Computed values

Crystal & Space group & Case & Method & ω at 50% κ$_{ph}$ accumulation [cm^-1] & ω at 90% κ$_{ph}$ accumulation [cm^-1] \\
\hline
N$_{2}$SeTh$_{2}$ & P$\bar{3}$m1 & at 600 K & r2SCAN & 73 & 124 \\
RhSn & P2$_{1}$3 & at 300 K & r2SCAN & 61 & 146 \\